Computed values

At the transition-state theory with Eckart tunneling on ωB97M-V//ωB97X-D3(BJ) level, gas-phase protolytic ligand exchange between MoF5 and CH3CH(CH3)OH forming Mo(CH3CH(CH3)O)F4 and HF (remark: this method missed its lab check on rates; overstated, as the saddle lies below the reactants) shows a log₁₀ reaction probability per collision (100 °C, high-pressure limit) of -2.6, a log₁₀ reaction probability per collision (200 °C, high-pressure limit) of -3.4, a log₁₀ reaction probability per collision (300 °C, high-pressure limit) of -3.9 and a log₁₀ reaction probability per collision (400 °C, high-pressure limit) of -4.3.

According to DFT-PBEsol, migration of the N_O–Va_O pair in zircon-type hafnium orthosilicate (path: the lowest for long-range travel along one line, charge -1) (remark: a rival form or path lies close; not checked against measurements) has a migration volume (positive if pressure raises the barrier) of 4.4 Å^3, a dE_m/dε for in-plane biaxial strain, (001) plane (ε > 0 in tension) of -74 meV/%, a minimum strain derivative of the migration barrier over orientations, uniaxial stress along [100] (tensile strain positive) of -49 meV/% and a highest change in migration barrier per unit tensile strain over all orientations, uniaxial stress along [100] of -20 meV/%.

At the RPBE level, Y at the Σ11 (113)[1-10] symmetric tilt grain boundary in fcc Cu (one solute atom per 0.85 nm²) (remark: the same calculation in r2SCAN missed its lab check) shows a min E_seg vs. substitutional solute in bulk Cu (E_seg < 0: segregation favored) of -0.54 eV.

According to DFT-r2SCAN, an O atom (neighbours Ga at 1.89 Å (which has 4 O), Zn at 1.93 Å (3 O), In at 2.24 Å (5 O), In at 2.32 Å (5 O); 3.08 Å from the defect) at an O vacancy with one H 6.0 Å away (charge -1; as H on metal; the missing O was bonded to 1 In and 2 Ga; the metals nearest to the vacant site are In at 2.0 Å, Zn at 2.3 Å, Ga at 2.5 Å, Ga at 3.0 Å and In at 3.1 Å) in amorphous In-Ga-Zn oxide (In:Ga:Zn = 2:3:1) (remark: not checked against measurements; a learned potential made the glass; it may ionize in a larger cell; metals trap two of the electrons, and in HSE06 such forms are almost never as stable as charge +1; without the cell's charged background, about 0.2 eV higher per unit of positive charge; with the core hole its sign may differ) has a ΔE_B(O 1s, initial state) with respect to the pristine-film O average of 1.01 eV and an initial-state chemical shift of the O 1s XPS binding energy from the same atom's defect-free value of 0.84 eV.

At the HSE06 ΔSCF level, an O atom (bonded to 3 Si at 1.83 to 1.85 Å; 4.0 Å from the defect's centre; 1.3 Å into the 4H-SiC from the interface) at interstitial C (charge +2; 1.6 Å into the amorphous SiO2 from the interface) in a stack of 4H-SiC(1-100) with an overlayer of SiO2 (remark: atoms' shifts narrowly missed their lab check; one small model of the interface; includes a wider rearrangement of the stack; atoms move off their sites) shows a ΔE_B(O 1s) relative to the same atom in the defect-free system of 2.52 eV.

According to DFT-r2SCAN, Sn incorporated on the S sublattice in zinc-blende ZnS (F-43m) has a nearest-neighbor Sn-S distance (charge state +4) of 2.62 angstrom, an off-center distance of the Sn dopant, charge state +4 of 1.55 angstrom, a nearest-neighbor Sn-Zn distance (charge state -2) of 2.39 angstrom and an off-center distance of the Sn dopant, charge state -2 of 0.05 angstrom.

At the r2SCAN on r2SCAN+rVV10 geometries level, a surface In atom (bonded to 3 P, and to I of the adsorbate; 0.2 Å below the adsorbate-free surface's top heavy atom; one of 2 alike) beside reacted SiH2I2 (split into H2ISi (on In and P) and I (on In)) on bare InP(110) (coverage 0.68 per nm²) (remark: other products may be lower) shows a ground-state partial charge on In from Bader analysis of 0.97 e, an atoms-in-molecules (AIM) charge on In with the core vacancy present and its charge counted of 1.12 e and a range (max − min) of In 3d5/2 shifts over like atoms in the initial-state approximation of 0.09 eV.

At the rev-vdW-DF2//r2SCAN+rVV10 level, the etch step (*NH)2(*O)Si(OH) + HF(g) → (*NH)2SiF(OH) + *OH (HF breaking the Si-O back bond, with a neighbouring group of the surface as the proton's relay) on amorphous Si2N2O with 1.7 NH2, 3.4 OH and 3.4 NH per nm² (at the Si that starts bonded to O at 1.62, O at 1.66, N at 1.70 and N at 1.73 Å, whose 1.66 Å bond breaks, 1.18 nm² cell) (remark: r2SCAN+rVV10 missed its lab check on barriers; a higher saddle may lie on the way; its edge-sharing tetrahedra may be unusually reactive; one patch of a glass that a learned potential made; one site of one small amorphous model; the saddle covers only a later part of the step; the surface is metastable, as it has a lower form) shows a reaction barrier measured from the adsorbed initial state of 2.31 eV.

At the ωB97M-V/SMD//B3LYP-D4 level, attack by H2O2, with retention of its O–O bond, that ruptures the Zr–O bond of a Zr(OH)F2-OZr(OH)3 cluster representing ZrO2 in aqueous medium (explicit solvation by 3 further H2O, 1 mol dm⁻³ etchant, mechanism in which the metal first coordinates the new ligand) (remark: this method missed its lab check; includes the metal's uptake of water; the metal may hold too few waters; forms with a further bridge, which can be much lower, were left out) shows a G_rel of the 4th TS (Zr–O bond-breaking step, 25 °C, separated reactants as reference) of -61.2 kJ mol⁻¹ and a Gibbs free energy of the product complex relative to the separated reactants at 25 °C of -88.1 kJ mol⁻¹.

According to DD-PBE0 on HSE06 geometries, a defect pair of In incorporated on the Zn sublattice and N incorporated on the O sublattice in zinc(II) oxide (charge +1, spin 1/2, about C1 symmetry, nucleus: N with 3 Zn at 1.98 to 2.12 Å and 1 In at 2.07 Å, part of the defect and with the most spin) has a ¹⁴N isotropic hyperfine coupling constant of 18.0 MHz, a dipolar hyperfine coupling T of ¹⁴N (A∥ = A_iso + 2T) of 31.9 MHz, a ¹⁴N nuclear quadrupole coupling constant of 5.21 MHz and a N↑ − N↓ in the atom's Voronoi cell of 0.694 electrons.

At the r2SCAN+rVV10 level, a wurtzite AlN(0001) film sandwiched between two Pt(111) electrodes under short-circuit boundary conditions (8 cation planes thick, fcc Pt strained to fit the film, abrupt single-domain model, with 2/3 N added for each outermost cation at its top interface, polarized away from the top interface, at the interface that the polarization points toward) (remark: not checked against measurements; an electrode reconstructed) shows a distance between the film's outermost cation plane and the first electrode plane of 2.37 angstrom, an out-of-plane buckling of the electrode's atomic layer adjacent to the film of 0.12 angstrom, a net charge of the nearer electrode half by Bader partitioning, normalised to interface area of -6.85 e/nm², a mean Bader charge on the outermost nitrogen atoms of the film of -2.35 e and a furthest extent of the film's nitrogen beyond its last cation layer towards the electrode of -0.62 angstrom.

At the RPBE level, RuO2 (P42/mnm) (rutile-type structure, in tension along [110], other stresses relaxed) (remark: the same calculation in r2SCAN missed its lab check; in r2SCAN an instability sets in before the peak; the crystal gives way abruptly) shows a tensile σ_ideal (first true-stress peak) of 21.2 GPa.

According to r2SCAN-D4//ωB97X-D3(BJ), the gas-phase reaction between Ga(C2H5)3 and atomic O yielding Ga(C2H4)(C2H5)2 and OH by abstraction has a ΔH_rxn at 298 K of -80.9 kJ mol⁻¹.

At the HSE06-D3(BJ)//r2SCAN+rVV10 level, the etch reaction AlF3(s) + H2O(g) → AlF2(OH)(g) + HF(g) of periodic bulk crystal of AlF3 (R-3c) (remark: only r2SCAN+rVV10 has a lab check's verdict) shows an overall reaction energy, normalized per atom removed of 3.56 eV.

According to HSE06-D3(BJ)//r2SCAN+rVV10, the etch reaction SnF4(s) + 2 N2H4(g) → SnF4(N2H4)2(g) of periodic bulk crystal of SnF4 (I4/mmm) (remark: only r2SCAN+rVV10 has a lab check's verdict) has an overall reaction energy, normalized per atom removed of -0.81 eV.

According to LAK on r2SCAN geometries, a Zn atom (with a share of the trapped electrons; neighbours O at 1.97, 2.09 and 2.21 Å; nearest metal Ga at 2.55 Å; 1.3 Å from the defect) at an O vacancy with one H 2.5 Å away (charge -1; as H on metal; the missing O was bonded to 1 Ga and 2 Zn; the metals nearest to the vacant site are Zn at 1.3 Å, Ga at 1.7 Å, Ga at 2.8 Å, Zn at 2.9 Å and Zn at 3.4 Å) in amorphous In-Ga-Zn oxide (In:Ga:Zn = 1:3:6) (remark: such values missed their lab check; a learned potential made the glass; metals trap two of the electrons, and in HSE06 such forms are almost never as stable as charge +1) has a ⁶⁷Zn quadrupolar coupling constant C_Q of -24.3 MHz and an EFG asymmetry parameter η of 0.51.

According to DFT-r2SCAN, an O atom (bonded to 1 In and 2 Ga at 1.86 to 2.26 Å) in amorphous InGaO_x (In/Ga = 1/2) (sample 3, generated by quenching, no defect introduced) (remark: such values missed their lab check; a learned potential made the glass) has a ¹⁷O C_Q of 5.44 MHz and an EFG asymmetry parameter η of 0.18.

At the r2SCAN+rVV10 level, Mg,Nb-codoped polar orthorhombic Hf0.5Zr0.5O2 (Pca2₁) with 6.25% Mg and 12.5% Nb on the cation sites (no applied stress, Hf13Zr13Nb4Mg2O64 quasirandom supercell (one configuration), homogeneous reversal via polar-spacer layer interchange) shows a volume per cation at the transition state of 33.68 Å^3 and a calculated E_gap (at the transition state) of 3.07 eV.

According to ωB97X-D3(BJ), the gas-phase oxidative addition Ru(C2H5)Cp(CO) + PH3 → RuH(C2H5)(PH2)Cp(CO) has a phosphorus–hydrogen distance across the broken bond in the product of 2.19 angstrom, a Mayer bond order (MBO) of the cleaved P–H bond in the product of 0.12, a product Ru-P bond length (bond formed by the reaction) of 2.39 angstrom, a Mayer bond order (MBO) of the newly formed Ru–P bond in the product of 0.90, a product Ru-H bond length (bond formed by the reaction) of 1.57 angstrom and a Mayer bond order (MBO) of the newly formed Ru–H bond in the product of 0.72.

At the DD-r2SCAN level, Pd incorporated on the Ga sublattice in gallium(III) phosphide (overall spin moment 3 μB when the defect charge is 0, 2 μB when it is -1) (remark: the spin is unsure; from an extrapolated curve; such barriers missed their lab check, and real ones can be far lower) shows a classical hole capture barrier at charge -1 from the configuration coordinate diagram of 0.61 eV.

According to vdW-DF2, H2O2 adsorbed on bare Pt(111) (coverage 0.94 per nm², intact) (remark: the same calculation in r2SCAN+rVV10 missed its lab check; at best metastable, as a reacted form is lower in r2SCAN+rVV10) has an adsorbate binding energy E_b (more negative = stronger binding) of -0.36 eV.

At the LC-ωPBE-D3(BJ)/SMD//B3LYP-D4 level, the aqueous cleavage of the Ti-N bond of Ti(OOH)(OH)2-NHTi(OH)3 (a cluster model of titanium nitride in peroxide) by acid hydrolysis with H3O⁺ (3 further explicit waters, etchant at 1 mol/L, hydrolysis) (remark: this method missed its lab check; the change with temperature is unreliable; the metal has fewer neighbors than in many solids, so may react far more easily than its film; the metal may hold too few waters; ωB97M-V's barriers on metals are below measured ones; forms with a further bridge, which can be much lower, were left out) shows a log10 of the Eyring rate constant per bond (s⁻¹) at 80 °C and 1 M etchant of 8.1 and a log10 of the Eyring rate constant per bond (s⁻¹) at 160 °C and 1 M etchant of 9.1.

According to optB88-vdW//rev-vdW-DF2, CH2CHCH* → CH2CCH* + H* on the Al-terminated Ni2Al3(10-11) surface (remark: not checked against measurements) has a reaction energy with each species adsorbed separately of -0.13 eV.

According to HSE06 ΔSCF on r2SCAN+rVV10 geometries, an N atom (bonded to H and 2 C; donating an H bond to O) of intact adsorbed pyrrole on clean (101)-oriented anatase-type TiO2 surface (coverage = 0.86/nm2) (remark: not checked against measurements) has a core-level N 1s binding-energy shift (relative to N bonded to H and 2 C in gaseous pyrrole) of -0.70 eV.

According to ωB97M-V/SMD//B3LYP-D4, the first transition state in the aqueous cleavage of the Si-O bond of Si(OSiH3)(OH)2-OSiH3 (a cluster model of SiO2) by F⁻ (2 further explicit waters, etchant at 1 mol/L, associative path; at this point: Si-F forms) has a Si–O(leaving group) Wiberg bond index of 0.68, an intrinsic atomic orbital partial charge on the central silicon atom of 1.90 e, a partial charge on the leaving oxygen from intrinsic atomic orbital analysis of -1.02 e and a Si-F Wiberg bond order (forming bond) of 0.24.

At the DFT-r2SCAN level, a defect pair of C incorporated on the As sublattice and Si incorporated on the B sublattice in zinc-blende boron arsenide (charge 0, C3v symmetry, local vibrational mode: the 4th highest of 9, mostly of atoms other than the defect's C and Si, 2-fold degenerate, in a phonon gap) (remark: its lab check passed, but had no case like this) shows a harmonic frequency ω of 586 cm^-1.

According to RPBE//rev-vdW-DF2, atomic Cl adsorbed on Si-terminated CoSi2(111) precovered with 2.7 Me-amd per nm² (1.49 nm² cell, Me-amd: N,N'-dimethylacetamidinate) (remark: the same calculation in rev-vdW-DF2 missed its lab check on clean surfaces; the layer rearranges into a lower form than its reference; the layer has a lower arrangement that the search missed; the clean surface's cell may differ in width) has an adsorption energy relative to that on the clean surface (positive = destabilized) of -0.32 eV.

According to RPBE, scandium trialuminide (Pm-3m) (L1₂, sheared along [1-10] on (110), normal and other shear stresses relaxed) has a shear stress based on instantaneous area at a shear strain γ of 1.4% of 1.00 GPa, a shear stress based on instantaneous area at a shear strain γ of 3.5% of 2.46 GPa, a shear stress based on instantaneous area at a shear strain γ of 7% of 4.64 GPa, a shear stress based on instantaneous area at a shear strain γ of 10.5% of 6.45 GPa, a shear stress based on instantaneous area at a shear strain γ of 14% of 7.68 GPa and a shear stress based on instantaneous area at a shear strain γ of 17.5% of 8.33 GPa.

According to DFT-r2SCAN, a Zn atom (bonded to 4 O; 3.55 Å from the defect) at an O vacancy with one H 3.6 Å away (charge -1; as H on metal; the missing O was bonded to 1 In, 2 Ga and 1 Zn; the metals nearest to the vacant site are Ga at 1.3 Å, In at 1.7 Å, Zn at 2.7 Å, Ga at 3.1 Å and Zn at 3.3 Å) in a-InGaZnO (In:Ga:Zn = 2:1:3) (remark: not checked against measurements; a learned potential made the glass; metals trap two of the electrons, and in HSE06 such forms are almost never as stable as charge +1; without the cell's charged background, about 0.2 eV higher per unit of positive charge; with the core hole its sign may differ) has a ΔE_B(Zn 1s, initial state) with respect to the pristine-film Zn average of -0.10 eV and an initial-state chemical shift of the Zn 1s XPS binding energy from the same atom's defect-free value of -0.01 eV.

At the DFT-r2SCAN level, Nb_Mg-doped MgZnO2 (Pmc21) at 6.25% site fraction, 1.3×10²¹ Nb/cm³ (ordered alloy supercell, periodic charge-neutral doping, pristine r2SCAN lattice constants) (remark: not checked against measurements) shows an average linear lattice strain if the cell were allowed to relax of 0.414 %, a free-cell lattice strain along a of 0.828 %, a linear strain along b after variable-cell relaxation of 0.666 %, a c-axis lattice strain upon cell relaxation of -0.250 %, a solute lattice expansion coefficient (linear strain per solute number density) of 3.13 Å^3 and a calculated energy gap change attributable purely to doping-induced lattice strain of -0.024 eV.

According to HSE06 on r2SCAN+rVV10 geometries, N-substituted o-HfO2 (Pca2₁, polar) with N on 3.12% of anion sites and compensating vacancies on 1.56% of O sites (epitaxially matched to polar-phase (001) at 0% in-plane biaxial strain, oriented to minimize its own energy, Hf32O61N2 cell) (remark: not checked against measurements) has an energy difference from the polar Pca2_1 film, E − E_film(Pca2_1) of 0.0 meV per formula unit.

According to HISS + transition-state theory with r2SCAN prefactors, Cl_i in a-In-Ga-O (In:Ga = 2:1) (average over sites) (remark: a learned potential made the glass; not checked against measurements; a lower hop is often missed; one hop doesn't show how mobile it is) has a log10 Γ for the lowest-barrier hop of Cl to another site, Γ in s⁻¹, q = -1, 100 °C of -4.6, a log10 Γ for the lowest-barrier hop of Cl to another site, Γ in s⁻¹, q = -1, 250 °C of 0.4 and a log10 Γ for the lowest-barrier hop of Cl to another site, Γ in s⁻¹, q = -1, 400 °C of 3.1.